First-principles data

* PtBr$_{2}$F$_{2}$ in C2/c: rev-vdW-DF2 net spin moment 0.0 μB/atom
* Sc$_{3}$Se$_{4}$ in Cmmm: r2SCAN net spin moment 0.0 μB/atom
* Li$_{3}$AsSe$_{4}$ in I$\bar{4}$2m: r2SCANh net spin moment 0.0 μB/atom
* HgPt4Te3 in Pm: r2SCAN net spin moment 0.0 μB/atom
* Bi7Cu8Au(P2Se6)8 in C2: HSE06+D3 net spin moment 0.0 μB/atom
* W$_{5}$Mg$_{3}$Li$_{2}$N$_{10}$ in R3m: r2SCAN net spin moment 0.0 μB/atom
* GaLuF$_{6}$ in R$\bar{3}$: r2SCAN net spin moment 0.0 μB/atom
* Sn$_{5}$Hg$_{6}$MgCu$_{11}$BTe$_{24}$ in P1: HSEsol net spin moment 0.0 μB/atom
* HfRbON in R3m: r2SCAN+rVV10 net spin moment 0.0 μB/atom
* Os$_{10}$Ta$_{3}$Zr$_{2}$Sc$_{5}$ in I4/mmm: r2SCAN net spin moment 0.0 μB/atom
* PtNi$_{2}$Co$_{3}$ in C2: r2SCAN net spin moment 1.3 μB/atom
* Th$_{2}$La$_{4}$Cs$_{2}$Ge$_{5}$Se$_{7}$ in P1: PBEsol net spin moment 0.0 μB/atom
* WKO$_{3}$ in Cmcm: r2SCAN net spin moment 0.0 μB/atom
* BaZr27Bi18N18 in P3m1: r2SCAN net spin moment 0.0 μB/atom
* V$_{5}$Ag$_{6}$TlF$_{36}$ in C2/m: r2SCAN (remark: the magnetic order is undecided) net spin moment 0.0 μB/atom
* NiRh2S4 in Fd-3m: r2SCAN (remark: the magnetic order is undecided) net spin moment 0.0 μB/atom